DFT results

## low-cristobalite SiO2(101) (single-silanol coverage: 4.9 nm⁻²), band of the umbrella of CH3 bonded to N (6 modes per cell) at the reacting site after the step Zn-O-H* + Hf(NMe2)4 → Zn-O-Hf(NMe2)3* + HNMe2 (earlier: ZnMe2 binds at O-H and loses Me as CH4, then H2O replaces the grafted group's Me with OH, releasing CH4), 1.6 nm² cell
DFT-PBEsol results
remark: such values missed their lab check in r2SCAN+rVV10; the product may have lower forms
harmonic band position averaged over modes with intensities as weights: 1389 cm⁻¹